{"compound": "KNaTe", "space_group": "Pnma", "system": "(001) surface, 9.2 Å film", "method": "DFT (LDA)", "remark": "doubtful: it includes the strain energy of another functional's geometry", "surface energy σ [J/m2]": 0.3}
{"compound": "rhombohedral MoB2(11-20) surface", "system": "7.5 Å film", "method": "DFT-PBEsol", "remark": "doubtful: it includes the strain energy of another functional's geometry", "surface energy σ [J/m2]": 3.5}
{"compound": "CSi3", "space_group": "R3m", "system": "(11-20) surface, 10.0 Å film", "method": "WC", "remark": "doubtful: it includes the strain energy of another functional's geometry", "surface energy σ [J/m2]": 1.0}
{"compound": "zinc-blende HfC(110) surface", "system": "3.5 Å film", "experiment": "HfC (phase not stated): mean surface energy = 2.13 J/m² (1723 K, multiphase equilibrium)", "method": "PET-OMAD-S (machine-learned potential)", "surface energy σ [J/m2]": 2.0}